gaseous BHCl2, 10 Pa in 100 Pa of N2 by unimolecular rate theory on PBE0-D3(BJ) (remark: the same calculation in ωB97M-V missed its lab check on main-group rates) → log10(k_tot/s⁻¹) for one-step unimolecular decomposition at 100 °C -38.4, log10(k_tot/s⁻¹) for one-step unimolecular decomposition at 200 °C -27.8, log10(k_tot/s⁻¹) for one-step unimolecular decomposition at 300 °C -20.9, log10(k_tot/s⁻¹) for one-step unimolecular decomposition at 400 °C -16.2
gaseous cyclo[CH2CH2CH2CH2CHCH], 10 Pa in 100 Pa of N2 by unimolecular rate theory on ωB97M-V//PBE0-D3(BJ) (remark: this method missed its lab check on main-group rates; faster routes may be missing) → log10(k_tot/s⁻¹) for one-step unimolecular decomposition at 100 °C -23.9, log10(k_tot/s⁻¹) for one-step unimolecular decomposition at 200 °C -16.1, log10(k_tot/s⁻¹) for one-step unimolecular decomposition at 300 °C -11.0, log10(k_tot/s⁻¹) for one-step unimolecular decomposition at 400 °C -7.4, T(k_tot = 0.01 s⁻¹) for one-step unimolecular decomposition 635 °C
gaseous Si(CH3)3(OH), 10 Pa in 100 Pa of N2 by unimolecular rate theory on r²SCAN-D4//PBE0-D3(BJ) (remark: the same calculation in ωB97M-V missed its lab check on main-group rates; faster routes may be missing) → log10(k_tot/s⁻¹) for one-step unimolecular decomposition at 100 °C -21.3, log10(k_tot/s⁻¹) for one-step unimolecular decomposition at 200 °C -14.1, log10(k_tot/s⁻¹) for one-step unimolecular decomposition at 300 °C -9.4, log10(k_tot/s⁻¹) for one-step unimolecular decomposition at 400 °C -6.0, T(k_tot = 0.01 s⁻¹) for one-step unimolecular decomposition 580 °C
gaseous Al(CH3O)I2, 10 Pa in 100 Pa of N2 by unimolecular rate theory on ωB97M-V//PBE0-D3(BJ) (remark: this method missed its lab check on main-group rates) → log10(k_tot/s⁻¹) for one-step unimolecular decomposition at 100 °C -13.1, log10(k_tot/s⁻¹) for one-step unimolecular decomposition at 200 °C -7.5, log10(k_tot/s⁻¹) for one-step unimolecular decomposition at 300 °C -3.9, log10(k_tot/s⁻¹) for one-step unimolecular decomposition at 400 °C -1.4, T(k_tot = 0.01 s⁻¹) for one-step unimolecular decomposition 370 °C
gaseous Al(CH3CH(CH2)CH3)2(CH3O), 10 Pa in 100 Pa of N2 by unimolecular rate theory on ωB97M(2)//PBE0-D3(BJ) (remark: the same calculation in ωB97M-V missed its lab check on main-group rates) → log10(k_tot/s⁻¹) for one-step unimolecular decomposition at 100 °C -10.9, log10(k_tot/s⁻¹) for one-step unimolecular decomposition at 200 °C -5.8, log10(k_tot/s⁻¹) for one-step unimolecular decomposition at 300 °C -2.5, log10(k_tot/s⁻¹) for one-step unimolecular decomposition at 400 °C -0.1, T(k_tot = 0.01 s⁻¹) for one-step unimolecular decomposition 320 °C
gaseous SiCl3N(C(CH3)(NCH3))(CH3), 10 Pa in 100 Pa of N2 by unimolecular rate theory on r²SCAN-D4//PBE0-D3(BJ) (remark: the same calculation in ωB97M-V missed its lab check on main-group rates; faster routes may be missing) → log10(k_tot/s⁻¹) for one-step unimolecular decomposition at 100 °C -20.4, log10(k_tot/s⁻¹) for one-step unimolecular decomposition at 200 °C -13.4, log10(k_tot/s⁻¹) for one-step unimolecular decomposition at 300 °C -8.8, log10(k_tot/s⁻¹) for one-step unimolecular decomposition at 400 °C -5.0, T(k_tot = 0.01 s⁻¹) for one-step unimolecular decomposition 495 °C
gaseous SiH2(CH3)2, 10 Pa in 100 Pa of N2 by unimolecular rate theory on ωB97M(2)//PBE0-D3(BJ) (remark: the same calculation in ωB97M-V missed its lab check on main-group rates; faster routes may be missing) → log10(k_tot/s⁻¹) for one-step unimolecular decomposition at 100 °C -26.3, log10(k_tot/s⁻¹) for one-step unimolecular decomposition at 200 °C -17.8, log10(k_tot/s⁻¹) for one-step unimolecular decomposition at 300 °C -12.3, log10(k_tot/s⁻¹) for one-step unimolecular decomposition at 400 °C -8.5, T(k_tot = 0.01 s⁻¹) for one-step unimolecular decomposition 665 °C
gaseous HiPr-amd, 10 Pa in 100 Pa of N2, HiPr-amd: N,N'-diisopropylacetamidine by unimolecular rate theory on ωB97M-V//PBE0-D3(BJ) (remark: this method missed its lab check on main-group rates; faster routes may be missing) → log10(k_tot/s⁻¹) for one-step unimolecular decomposition at 100 °C -19.8, log10(k_tot/s⁻¹) for one-step unimolecular decomposition at 200 °C -12.9, log10(k_tot/s⁻¹) for one-step unimolecular decomposition at 300 °C -8.1, log10(k_tot/s⁻¹) for one-step unimolecular decomposition at 400 °C -4.1, T(k_tot = 0.01 s⁻¹) for one-step unimolecular decomposition 465 °C
gaseous AlH2Cl, 10 Pa in 100 Pa of N2 by unimolecular rate theory on r²SCAN-D4//PBE0-D3(BJ) (remark: the same calculation in ωB97M-V missed its lab check on main-group rates) → log10(k_tot/s⁻¹) for one-step unimolecular decomposition at 100 °C -29.1, log10(k_tot/s⁻¹) for one-step unimolecular decomposition at 200 °C -20.5, log10(k_tot/s⁻¹) for one-step unimolecular decomposition at 300 °C -14.9, log10(k_tot/s⁻¹) for one-step unimolecular decomposition at 400 °C -11.0
gaseous RhO2, 10 Pa in 100 Pa of N2 by unimolecular rate theory on CCSD(T)//PBE0-D3(BJ) (remark: the same calculation in ωB97M-V missed its lab check on main-group rates; a large T1 diagnostic; the program warned about an electronic state) → log10(k_tot/s⁻¹) for one-step unimolecular decomposition at 100 °C -46.4, log10(k_tot/s⁻¹) for one-step unimolecular decomposition at 200 °C -34.6, log10(k_tot/s⁻¹) for one-step unimolecular decomposition at 300 °C -27.0, log10(k_tot/s⁻¹) for one-step unimolecular decomposition at 400 °C -21.6
gaseous BHI2, 10 Pa in 100 Pa of N2 by unimolecular rate theory on ωB97M-V//PBE0-D3(BJ) (remark: this method missed its lab check on main-group rates) → log10(k_tot/s⁻¹) for one-step unimolecular decomposition at 100 °C -33.9, log10(k_tot/s⁻¹) for one-step unimolecular decomposition at 200 °C -24.2, log10(k_tot/s⁻¹) for one-step unimolecular decomposition at 300 °C -17.9, log10(k_tot/s⁻¹) for one-step unimolecular decomposition at 400 °C -13.6
gaseous Al(C2H5)Br2, 10 Pa in 100 Pa of N2 by unimolecular rate theory on r²SCAN-D4//PBE0-D3(BJ) (remark: the same calculation in ωB97M-V missed its lab check on main-group rates) → log10(k_tot/s⁻¹) for one-step unimolecular decomposition at 100 °C -7.1, log10(k_tot/s⁻¹) for one-step unimolecular decomposition at 200 °C -2.9, log10(k_tot/s⁻¹) for one-step unimolecular decomposition at 300 °C -0.2, log10(k_tot/s⁻¹) for one-step unimolecular decomposition at 400 °C 1.8, T(k_tot = 0.01 s⁻¹) for one-step unimolecular decomposition 230 °C
gaseous Ta(CH3)3Cl2, 10 Pa in 100 Pa of N2 by unimolecular rate theory on ωB97M-V//PBE0-D3(BJ) (remark: this method missed its lab check on main-group rates; faster routes may be missing) → log10(k_tot/s⁻¹) for one-step unimolecular decomposition at 100 °C -10.3, log10(k_tot/s⁻¹) for one-step unimolecular decomposition at 200 °C -5.1, log10(k_tot/s⁻¹) for one-step unimolecular decomposition at 300 °C -1.8, log10(k_tot/s⁻¹) for one-step unimolecular decomposition at 400 °C 0.7, T(k_tot = 0.01 s⁻¹) for one-step unimolecular decomposition 290 °C
gaseous Al(CH3CH(CH2)CH3)2(acac), 10 Pa in 100 Pa of N2, acac: acetylacetonate by unimolecular rate theory on PBE0-D3(BJ) (remark: the same calculation in ωB97M-V missed its lab check on main-group rates) → log10(k_tot/s⁻¹) for one-step unimolecular decomposition at 100 °C -14.2, log10(k_tot/s⁻¹) for one-step unimolecular decomposition at 200 °C -8.3, log10(k_tot/s⁻¹) for one-step unimolecular decomposition at 300 °C -4.4, log10(k_tot/s⁻¹) for one-step unimolecular decomposition at 400 °C -1.6, T(k_tot = 0.01 s⁻¹) for one-step unimolecular decomposition 385 °C
gaseous SiHCl3, 10 Pa in 100 Pa of N2 by unimolecular rate theory on PBE0-D3(BJ) (remark: the same calculation in ωB97M-V missed its lab check on main-group rates) → log10(k_tot/s⁻¹) for one-step unimolecular decomposition at 100 °C -24.3, log10(k_tot/s⁻¹) for one-step unimolecular decomposition at 200 °C -16.2, log10(k_tot/s⁻¹) for one-step unimolecular decomposition at 300 °C -11.0, log10(k_tot/s⁻¹) for one-step unimolecular decomposition at 400 °C -7.4, T(k_tot = 0.01 s⁻¹) for one-step unimolecular decomposition 660 °C
gaseous BH2OH, 10 Pa in 100 Pa of N2 by unimolecular rate theory on r²SCAN-D4//PBE0-D3(BJ) (remark: the same calculation in ωB97M-V missed its lab check on main-group rates) → log10(k_tot/s⁻¹) for one-step unimolecular decomposition at 100 °C -18.7, log10(k_tot/s⁻¹) for one-step unimolecular decomposition at 200 °C -12.3, log10(k_tot/s⁻¹) for one-step unimolecular decomposition at 300 °C -8.2, log10(k_tot/s⁻¹) for one-step unimolecular decomposition at 400 °C -5.3, T(k_tot = 0.01 s⁻¹) for one-step unimolecular decomposition 575 °C
gaseous AlH2(CH3O), 10 Pa in 100 Pa of N2 by unimolecular rate theory on CCSD(T)//PBE0-D3(BJ) (remark: the same calculation in ωB97M-V missed its lab check on main-group rates) → log10(k_tot/s⁻¹) for one-step unimolecular decomposition at 100 °C -14.6, log10(k_tot/s⁻¹) for one-step unimolecular decomposition at 200 °C -8.4, log10(k_tot/s⁻¹) for one-step unimolecular decomposition at 300 °C -4.6, log10(k_tot/s⁻¹) for one-step unimolecular decomposition at 400 °C -2.0, T(k_tot = 0.01 s⁻¹) for one-step unimolecular decomposition 400 °C
gaseous Al(CH3CH(CH3)O)(CH3)2, 10 Pa in 100 Pa of N2 by unimolecular rate theory on ωB97M-V//PBE0-D3(BJ) (remark: this method missed its lab check on main-group rates) → log10(k_tot/s⁻¹) for one-step unimolecular decomposition at 100 °C -7.4, log10(k_tot/s⁻¹) for one-step unimolecular decomposition at 200 °C -2.2, log10(k_tot/s⁻¹) for one-step unimolecular decomposition at 300 °C 0.6, log10(k_tot/s⁻¹) for one-step unimolecular decomposition at 400 °C 2.5, T(k_tot = 0.01 s⁻¹) for one-step unimolecular decomposition 205 °C
gaseous SiCl3OCH(CH2N(CH3)2)(CH3), 10 Pa in 100 Pa of N2 by unimolecular rate theory on r²SCAN-D4//PBE0-D3(BJ) (remark: the same calculation in ωB97M-V missed its lab check on main-group rates; faster routes may be missing) → log10(k_tot/s⁻¹) for one-step unimolecular decomposition at 100 °C -15.1, log10(k_tot/s⁻¹) for one-step unimolecular decomposition at 200 °C -8.8, log10(k_tot/s⁻¹) for one-step unimolecular decomposition at 300 °C -4.7, log10(k_tot/s⁻¹) for one-step unimolecular decomposition at 400 °C -1.3, T(k_tot = 0.01 s⁻¹) for one-step unimolecular decomposition 380 °C
gaseous AlH(CH3)2, 10 Pa in 100 Pa of N2 by unimolecular rate theory on CCSD(T)//PBE0-D3(BJ) (remark: the same calculation in ωB97M-V missed its lab check on main-group rates; faster routes may be missing) → log10(k_tot/s⁻¹) for one-step unimolecular decomposition at 100 °C -31.1, log10(k_tot/s⁻¹) for one-step unimolecular decomposition at 200 °C -20.3, log10(k_tot/s⁻¹) for one-step unimolecular decomposition at 300 °C -13.2, log10(k_tot/s⁻¹) for one-step unimolecular decomposition at 400 °C -8.7, T(k_tot = 0.01 s⁻¹) for one-step unimolecular decomposition 630 °C
gaseous Al(C2H5)3, 10 Pa in 100 Pa of N2 by unimolecular rate theory on ωB97M-V//PBE0-D3(BJ) (remark: this method missed its lab check on main-group rates) → log10(k_tot/s⁻¹) for one-step unimolecular decomposition at 100 °C -5.4, log10(k_tot/s⁻¹) for one-step unimolecular decomposition at 200 °C -1.5, log10(k_tot/s⁻¹) for one-step unimolecular decomposition at 300 °C 1.0, log10(k_tot/s⁻¹) for one-step unimolecular decomposition at 400 °C 2.8, T(k_tot = 0.01 s⁻¹) for one-step unimolecular decomposition 185 °C
gaseous CH2CHOH, 10 Pa in 100 Pa of N2 by unimolecular rate theory on ωB97M-V//PBE0-D3(BJ) (remark: this method missed its lab check on main-group rates; faster routes may be missing) → log10(k_tot/s⁻¹) for one-step unimolecular decomposition at 100 °C -32.0, log10(k_tot/s⁻¹) for one-step unimolecular decomposition at 200 °C -22.2, log10(k_tot/s⁻¹) for one-step unimolecular decomposition at 300 °C -15.8, log10(k_tot/s⁻¹) for one-step unimolecular decomposition at 400 °C -11.3, T(k_tot = 0.01 s⁻¹) for one-step unimolecular decomposition 790 °C
gaseous Al(CH3O)Cl2, 10 Pa in 100 Pa of N2 by unimolecular rate theory on ωB97M(2)//PBE0-D3(BJ) (remark: the same calculation in ωB97M-V missed its lab check on main-group rates) → log10(k_tot/s⁻¹) for one-step unimolecular decomposition at 100 °C -13.1, log10(k_tot/s⁻¹) for one-step unimolecular decomposition at 200 °C -7.5, log10(k_tot/s⁻¹) for one-step unimolecular decomposition at 300 °C -3.9, log10(k_tot/s⁻¹) for one-step unimolecular decomposition at 400 °C -1.4, T(k_tot = 0.01 s⁻¹) for one-step unimolecular decomposition 370 °C
gaseous SiBr3CH3, 10 Pa in 100 Pa of N2 by unimolecular rate theory on ωB97M(2)//PBE0-D3(BJ) (remark: the same calculation in ωB97M-V missed its lab check on main-group rates) → log10(k_tot/s⁻¹) for one-step unimolecular decomposition at 100 °C -32.8, log10(k_tot/s⁻¹) for one-step unimolecular decomposition at 200 °C -22.8, log10(k_tot/s⁻¹) for one-step unimolecular decomposition at 300 °C -16.1, log10(k_tot/s⁻¹) for one-step unimolecular decomposition at 400 °C -11.2, T(k_tot = 0.01 s⁻¹) for one-step unimolecular decomposition 730 °C